BLYP predicts that vacancy-ordered double perovskite Cs2SnCl6 [Fm-3m] has a Voigt-Reuss-Hill Poisson ratio ν_VRH of 0.292, a polycrystalline P-wave velocity of 1.999 km/s, a transverse acoustic velocity vT in polycrystalline form of 1.083 km/s and an elastic Debye temperature θD of 107.8 K.
r2SCAN meta-GGA gives MoCr4Ga [F-43m] a Voigt-Reuss-Hill Poisson ratio ν_VRH of 0.312, a polycrystalline P-wave velocity of 6.782 km/s, a transverse acoustic velocity vT in polycrystalline form of 3.543 km/s and an elastic Debye temperature θD of 506.8 K.
r2SCAN meta-GGA predicts that VRuCoNi [Pmmm] (lattice fixed to that of VRuCoPt) (remark: doubtful) has a Voigt-Reuss-Hill Poisson ratio ν_VRH of 0.240, a polycrystalline P-wave velocity of 5.562 km/s, a transverse acoustic velocity vT in polycrystalline form of 3.255 km/s and an elastic Debye temperature θD of 458.8 K.
DFT (PBEsol) gives BaBiO3 [Pm-3m] a Voigt-Reuss-Hill Poisson ratio ν_VRH of 0.280, a polycrystalline P-wave velocity of 5.049 km/s, a transverse acoustic velocity vT in polycrystalline form of 2.792 km/s and an elastic Debye temperature θD of 363.7 K.
DFT (PBEsol) gives cubic NaTaO3 [Pm-3m] a Voigt-Reuss-Hill Poisson ratio ν_VRH of 0.263, a polycrystalline P-wave velocity of 7.288 km/s, a transverse acoustic velocity vT in polycrystalline form of 4.136 km/s and an elastic Debye temperature θD of 593.3 K.
DFT (PBEsol) predicts that ordered Mg0.75Hg0.25S [P-43m] has a Voigt-Reuss-Hill Poisson ratio ν_VRH of 0.366, a polycrystalline P-wave velocity of 4.762 km/s, a transverse acoustic velocity vT in polycrystalline form of 2.192 km/s and an elastic Debye temperature θD of 257.6 K.
optB88-vdW predicts that LiZrRhPb [F-43m] has a Voigt-Reuss-Hill Poisson ratio ν_VRH of 0.311, a polycrystalline P-wave velocity of 4.319 km/s, a transverse acoustic velocity vT in polycrystalline form of 2.262 km/s and an elastic Debye temperature θD of 287.0 K.
AM05 predicts that antifluorite K2O has a Voigt-Reuss-Hill Poisson ratio ν_VRH of 0.301, a polycrystalline P-wave velocity of 4.394 km/s, a transverse acoustic velocity vT in polycrystalline form of 2.345 km/s and an elastic Debye temperature θD of 278.8 K.
HSE06 hybrid DFT predicts that CrMo3 [Fm-3m] (under an applied pressure of 5 GPa) has a Voigt-Reuss-Hill Poisson ratio ν_VRH of 0.291, a polycrystalline P-wave velocity of 7.062 km/s, a transverse acoustic velocity vT in polycrystalline form of 3.836 km/s and an elastic Debye temperature θD of 526.4 K.
DFT (PBEsol) gives TaIr2 [Fd-3m] a Voigt-Reuss-Hill Poisson ratio ν_VRH of 0.308, a polycrystalline P-wave velocity of 5.063 km/s, a transverse acoustic velocity vT in polycrystalline form of 2.669 km/s and an elastic Debye temperature θD of 354.9 K.
r2SCAN meta-GGA predicts that Ta3Ru [Pm-3n] has a Voigt-Reuss-Hill Poisson ratio ν_VRH of 0.318, a polycrystalline P-wave velocity of 4.906 km/s, a transverse acoustic velocity vT in polycrystalline form of 2.537 km/s and an elastic Debye temperature θD of 329.0 K.
HSE06 hybrid DFT predicts that A15 Zr3Sn [Pm-3n] has a Voigt-Reuss-Hill Poisson ratio ν_VRH of 0.339, a polycrystalline P-wave velocity of 4.673 km/s, a transverse acoustic velocity vT in polycrystalline form of 2.309 km/s and an elastic Debye temperature θD of 274.4 K.
HSE06 hybrid DFT gives cubic antiperovskite Ca3GeO a Voigt-Reuss-Hill Poisson ratio ν_VRH of 0.161, a polycrystalline P-wave velocity of 6.402 km/s, a transverse acoustic velocity vT in polycrystalline form of 4.068 km/s and an elastic Debye temperature θD of 482.8 K.
DFT (PBEsol) gives TiMo [Fd-3m] a Voigt-Reuss-Hill Poisson ratio ν_VRH of 0.379, a polycrystalline P-wave velocity of 5.741 km/s, a transverse acoustic velocity vT in polycrystalline form of 2.532 km/s and an elastic Debye temperature θD of 341.6 K.
DFT (PBEsol) predicts that Ba2UCuS6 [Fm-3m] has a Voigt-Reuss-Hill Poisson ratio ν_VRH of 0.431.
r2SCAN meta-GGA gives Ta6PtAl [Pm-3] a Voigt-Reuss-Hill Poisson ratio ν_VRH of 0.291, a polycrystalline P-wave velocity of 4.764 km/s, a transverse acoustic velocity vT in polycrystalline form of 2.586 km/s and an elastic Debye temperature θD of 332.1 K.
DFT (PBEsol) predicts that W2CoPt [Pmmm] (lattice fixed to that of W2IrPt) has a Voigt-Reuss-Hill Poisson ratio ν_VRH of 0.303, a polycrystalline P-wave velocity of 4.609 km/s, a transverse acoustic velocity vT in polycrystalline form of 2.452 km/s and an elastic Debye temperature θD of 331.4 K.
DFT (PBEsol) predicts that AlSe2 [P1] (lattice fixed to that of GaSe2) has a Voigt-Reuss-Hill Poisson ratio ν_VRH of 0.214, a polycrystalline P-wave velocity of 3.453 km/s, a transverse acoustic velocity vT in polycrystalline form of 2.082 km/s and an elastic Debye temperature θD of 237.8 K.
r2SCAN meta-GGA predicts that MnFe2Cd [P4/mmm] has a Voigt-Reuss-Hill Poisson ratio ν_VRH of 0.290.
DFT (PBEsol) gives HfVF6 [Fm-3m] a Voigt-Reuss-Hill Poisson ratio ν_VRH of 0.320.
DFT-LDA gives Rb3FeH6 [Fm-3m] a Voigt-Reuss-Hill Poisson ratio ν_VRH of 0.243, a polycrystalline P-wave velocity of 3.693 km/s, a transverse acoustic velocity vT in polycrystalline form of 2.151 km/s and an elastic Debye temperature θD of 291.3 K.
r2SCAN meta-GGA gives NbNi2 [Fd-3m] a Voigt-Reuss-Hill Poisson ratio ν_VRH of 0.319, a polycrystalline P-wave velocity of 6.191 km/s, a transverse acoustic velocity vT in polycrystalline form of 3.192 km/s and an elastic Debye temperature θD of 456.0 K.
r2SCAN meta-GGA predicts that Pd6Mg2B [Fm-3m] has a Voigt-Reuss-Hill Poisson ratio ν_VRH of 0.340, a polycrystalline P-wave velocity of 5.061 km/s, a transverse acoustic velocity vT in polycrystalline form of 2.494 km/s and an elastic Debye temperature θD of 341.5 K.
r²SCAN+D3(BJ) predicts that CS2 [P4_2/mnm] (remark: doubtful: two programs disagree under rVV10) has a Voigt-Reuss-Hill Poisson ratio ν_VRH of 0.330.